Computed values

gaseous NbF4(NEtMe)⁺, doublet, cation of: (ethylmethylamido)tetrafluoroniobium
functional: ωB97X-D3(BJ)
remark: the ion is at best metastable
shortest centre–ligand Nb–F bond distance: 1.807 Å
max. central atom-ligand distance d(Nb-F): 1.847 Å
internuclear separation R(Nb–N): 2.153 Å
min ∠F-Nb-F: 95 degrees
∠(F–Nb–F)_max: 154 degrees
narrowest F–Nb–N angle: 78 degrees